crystal; space group; method; result
Tl2HgCl8; C2/m; r2SCAN+rVV10; "density ρ 4.95 g/cm³; ΔE vs. competing phases 23 meV/atom; cohesive energy per atom 2.34 eV/atom"
GaTi2; P63/mmc; revTPSS; "density ρ 5.84 g/cm³; Fermi-level density of states 1.19 per eV per atom"